Calculated properties

A neutral Bi vacancy (site 1 of 4) in Bi4Sb2Se3Te6 (space group P3m1) (45-atom cell, from the pure elements) was studied in r2SCAN+D3(BJ), where its formation energy equals 3.01 eV.
tetragonal Pb1 Se5 Sr4(100) surface (space group I4/m) (19.6 Å thick film) was studied in HSE06, where its ionization potential equals 4.63 eV.
The (100) surface of ScZr2Co (space group Pnma) (15.4 Å film) was studied in HSE06, where its calculated band gap equals 0.00 eV.
A neutral vacant Te site (Va_Te) in hexagonal Ba1 Pd1 Te1 (space group P6₃/mmc) (24-atom cell, μ_i = μ_i(pure element)) was studied in SOGGA, where its formation energy equals 4.14 eV.
monoclinic Ba4 S4 Se1 Te3 (space group Cm) was studied in r2SCAN+D3(BJ), where its mean distance from Se to its nearest neighbour equals 2.262 Å and its mean distance from Te to its nearest neighbour equals 2.509 Å.
Within MACE-MPA-0 (machine-learned potential), the (11-20) surface of Zr2Pd3NiAl2 (space group P3m1) (10.5 Å film) is found to have a surface energy of 1.62 J/m².
A neutral Zr-on-Hf antisite defect (Zr_Hf) in orthorhombic Hf2 Si8 Ti1 Zr1 (space group C222) (periodic cell with 24 atoms) was studied in r²SCAN, where its mean outward shift of the defect site's first shell of neighbours equals 0.010 Å and its largest shift of a host atom equals 0.012 Å.
Within OFR2, a neutral vacant Sc site (Va_Sc) in cubic Al4 Sc1 Ta1 (space group F4̄3m) (periodic cell with 24 atoms) is found to have a density of states within about 0.4 eV of the Fermi level of 0.420 states/eV per atom.
Within r2SCAN+rVV10, a sheet of NiCO5 (space group P1) (1 layer) (remark: doubtful: the run may have ended in a false, metastable or unconverged electronic or spin state) is found to have an ionization potential of 6.65 eV.
hexagonal Ca1 Sb1(101̄0) surface (space group P6₃/mmc) (8.2 Å thick film) was studied in r²SCAN, where its mean distance to the nearest neighbour equals 3.030 Å, its distance between the film's outermost nuclei equals 5.968 Å and its shortest distance between two atoms equals 2.881 Å.
A neutral vacant Ru site (Va_Ru) (next to 8 Ru and 4 W) in tetragonal Ir1 Ru5 W2 (space group I4/mmm) (32-atom cell, μ_i = μ_i(pure element)) was studied in SOGGA (remark: doubtful: it includes the strain energy of another functional's geometry), where its formation energy equals 3.44 eV.
Within r²SCAN, monoclinic In1 Ir2 Sc4 (space group C2/m) is found to have a density of states within about 0.4 eV of the Fermi level of 0.523 states/eV per atom.
Within PBEsol, beta-magnesium molybdate (space group C2/m) is found to have a median energy of the optical transitions of 7.275 eV.
A neutral vacant Hf site (Va_Hf) (site 5 of 5) in trigonal C3 Hf5 N3 Zr1 (space group P3m1) (periodic cell with 36 atoms) was studied in PBEsol, where its density of states within about 0.4 eV of the Fermi level equals 0.165 states/eV per atom.
Within PBEsol, HfZrSn (space group P-62m) is found to have an elastic constant C33 of 148.9 GPa, an elastic constant C44 of 70.63 GPa, a Poisson's ratio (Hill average) of 0.298, a longitudinal speed of sound in a polycrystal of 4.474 km/s, a transverse speed of sound in a polycrystal of 2.401 km/s and an elastic Debye temperature of 285.0 K.
Within PBEsol+DMFT, orthorhombic Cu2 Mn1 Pb3 Sc3 (space group Amm2) is found to have a largest lasting moment of a d shell in the paramagnet of 3.572 μB and a largest instantaneous moment of a d shell of 3.683 μB.
Within optB86b-vdW, tetragonal Fe2 Ni1 W1(100) surface (space group I4̄m2) (5.4 Å thick film) is found to have a net magnetic moment of 0.92 μB per atom.
V substituting for Ni in NiTa2O6 (space group P42/mnm) (1 in 4) was studied in optPBE-vdW (remark: doubtful), where its calculated widest gap near the Fermi level equals 0.598 eV and its calculated gap between filled and empty levels equals 0.000 eV.
trigonal Ag1 Pt8(0001) surface (space group P3̄1m) (6.8 Å thick film) was studied in HSE06 (remark: doubtful: it includes the strain energy of another functional's geometry), where its surface energy equals 1.63 J/m².
Within PBEsol, a substitutional Al impurity at the Pb site (Al_Pb) in monoclinic Ca1 Pb1 Se4 Sr2 (space group P2/m) (site fraction 1/4) (remark: doubtful) is found to have a net spin moment of the cell of 0.333 μB and a largest spin moment on one atom of 0.121 μB.
Within r2SCAN+D3(BJ), a neutral vacant P site (Va_P) (next to 4 Al) in trigonal Al2 Ga1 P3 (space group P3m1) (periodic cell with 24 atoms) (remark: doubtful: the moment doesn't fit the electron count, so bands are partly filled on this k-mesh) is found to have a net spin moment of the cell of 0.817 μB and a largest spin moment on one atom of 0.059 μB.
tetragonal Al4 Cu1 Ti5(101) surface (space group P4/mmm) (8.3 Å thick film) was studied in LDA, where its work function equals 3.56 eV.
A slab cut parallel to the (110) plane of Au1 Sn1 (~15 Å thick) was studied in LDA, where its density of states within about 0.2 eV of the Fermi level equals 0.434 states/eV per atom.
Fe substituting for Mo (next to 2 S and 4 Te) in TiMo3S2Te6 (space group Pm) (1 in 6) was studied in SOGGA11 (remark: doubtful: it includes the strain energy of another functional's geometry), where its substitution energy equals 1.46 eV.